Simulation summary

C_O in the TiN(001)/m-HfO₂(010)/TiN(001) stack, 2.2 Å from the outermost electrode layer at interface 1, site with 3 Hf + 1 Ti nearest neighbours, areal density 9.4×10¹³ cm⁻² / PBEsol (remark: one site in one model; includes another atom's leaving its site; includes a wider rearrangement of the stack; only its sign was checked against measurements) / change in n-type Schottky barrier height, ΔSBH_n (positive with rising EWF): 0.12 eV